| crystal | symmetry | theory | enthalpy of formation [eV per atom] |
|---|---|---|---|
| monoclinic Sr2AcUS6 | P2_1/c, #14 | r2SCAN+rVV10 | -2.2 |
| tetragonal CaY3Pd4 | P4/mmm, #123 | r2SCAN | -0.8 |